First-principles data

DFT-PBEsol predicts that Ga$_{3}$AlBP$_{5}$ in No. 160 ([11$\bar{2}$0] axis strained uniaxially by -0.75%) has a volume of 18 Å^3/atom.